First-principles data

Crystal & Space group & System & Method & Result \\
\hline
SnGe$_3$STe$_3$ & #6 & - & DFT-HSE06 & calculated widest gap near the Fermi level 0.332 eV; calculated gap between filled and empty levels 0.332 eV \\
CeYRh2P2 & Pc & - & PET-OMat-S (machine-learned potential) & volume 19.0 Å³/atom \\
(11-20)-oriented rock-salt SnTe surface & #225 & 8.9 Å film & CHGNet 0.3.0 (machine-learned potential) & surface energy 0.10 J/m2 \\
BaYSe$_2$F & #123 & La replacing Y (La$_\text{Y}$), 1 in 8 & PET-OMAD-S (machine-learned potential) & substitution energy 1.28 eV \\
Sn$_2$GeTe$_4$ & #2 & - & DFT-HSE06 & density of states within about 0.4 eV of the Fermi level 0.318 states/eV per atom \\
ScHfRuCo & #216 & - & MACE-MPA-0 (machine-learned potential) & energy of formation -0.57 eV/atom \\
TiGa$_2$F$_8$ & #12 & - & DFT-r2SCAN & volume 13.3 Å³/atom \\
SrMgZn$_2$Ge$_2$ & #164 & neutral Ge interstitial (Ge$_\text{i}$), 24-atom cell & DFT-HSE06 & density of states within about 0.4 eV of the Fermi level 0.216 states/eV per atom \\
rock-salt YN & - & Au replacing Y (Au$_\text{Y}$), 1 in 16 & DFT-r2SCAN & substitution energy 7.37 eV \\
TaAu$_5$ & #12 & - & r2SCAN+rVV10 & calculated band gap 0.00 eV \\
CoNi$_5$S$_8$ & #119 & neutral S vacancy (V$_\text{S}$) (next to 4 Ni), 28-atom cell, from the pure elements & r2SCAN+rVV10 & defect formation energy 1.93 eV \\
ScRuGa$_5$ & #123 & Ta replacing Sc (Ta$_\text{Sc}$), 1 in 4 & PET-OMat-S (machine-learned potential) & substitution energy 1.76 eV \\